Computed values

We ran rev-vdW-DF2//r2SCAN+rVV10 on the reaction B(CH3)3(g) → B(CH3)2* + CH3* (dissociative adsorption; B(CH3)2 goes to the C atom and CH3 to the Si atom) at an atom of a step's edge and a top atom bonded to it (bare C and bare Si) on otherwise H-terminated 4H-SiC(0001) with bilayer steps (surface supercell of 2.62 nm²) (remark: not checked against measurements) and found that its adsorption energy before reaction (negative if bound) is -0.45 eV and its energy of reaction, from isolated reactants to product is -2.33 eV.
We ran DD-r2SCAN on an interstitial Ag atom in α-GaN (μ_tot(q = +2) = 1 μB, μ_tot(q = +1) = 0 μB) and found that its ε(+2/+1) − Ev is 0.51 eV and its Ec − ε(+2/+1) is 3.18 eV.
We ran r2SCAN+rVV10 on polar orthorhombic (Pca21) ZrO2 with Y on 6.25% of the cation sites, Ga on 6.25% of the cation sites and compensating vacancies on 3.12% of the O sites (stress-free, one quasi-random Zr28Y2Ga2O62 cell) (remark: not checked against measurements) and found that its VRH bulk modulus is 202 GPa and its polycrystalline shear modulus in the Hill approximation is 84 GPa.
We ran scalar-relativistic r2SCAN on an isolated pair of neutral Al and Bi atoms (lowest electronic state found, classical scattering by the repulsive part of the potential, Bi striking Al at rest, by laboratory energy) (remark: not checked against measurements) and found that its nuclear stopping cross section at 875 eV is 749 eV Å², its nuclear stopping cross section at 2624 eV is 1380 eV Å², its nuclear stopping cross section at 8745 eV is 2410 eV Å² and its nuclear stopping cross section at 26236 eV is 3600 eV Å².
When Zr-doped polar orthorhombic (Pca2_1) HfO2 with Zr on 50% of cation sites, the dopants filling adjacent cation planes normal to the polar phase's c axis in turn (Hf16Zr16O64 cell at zero stress, coherent polarization reversal in which polar layers become spacers and vice versa) is calculated with HSE06 on r2SCAN+rVV10 geometries (remark: another path to the same state is lower), the calculated energy gap (at the transition state) is 6.28 eV.
We ran HISS on an Ir substitutional on Si in beta-Si3N4 (space group P6_3/m, No. 176) (μ_tot(q = -1) = 2 μB, μ_tot(q = -2) = 1 μB) (remark: the spin is unsure; this method missed its lab check) and found that its ε(-1/-2) − Ev is 4.55 eV and its Ec − ε(-1/-2) is 2.07 eV.
When the reaction O-[C3H7Cl2Si]* + MoCl5 → O-MoCl4* + [C3H7Cl2Si]Cl at a full inhibitor layer of trichloro(propyl)silane (bound by Si(nPr)Cl3 + H* → SiC3H7Cl2* + HCl; 2.7 per nm²), less one molecule per cell, on a-Al2O3 with a surface OH coverage of 7.2 per nm² (lateral cell area 1.11 nm², under 10 Pa of gas) is calculated with transition-state theory on r2SCAN+rVV10 (remark: not checked against measurements; an unconfirmed saddle; one patch of a glass that a learned potential made; the slab has a lower form; with estimated vibrations), the base-10 logarithm of the Arrhenius A factor for reaction from the adsorbed precursor state in s⁻¹ at 400 °C is 13.2 and the log10 of the rate constant from the adsorbed state in s⁻¹ at 400 °C is 0.5.
When a surface Cl atom (bonded to Si; 1.1 Å below the adsorbate-free surface's top heavy atom) beside intact adsorbed imidazole on Si(100)-(2×1), with one Cl on each dimer atom (coverage 0.85 per nm²) is calculated with PBEsol ΔSCF on r2SCAN+rVV10 geometries (remark: a bond of the surface opens), the Cl 2p3/2 core ionization energy (relative to the vacuum level of the surface with no adsorbate, calibrated using one experimental peak) is 202.83 eV.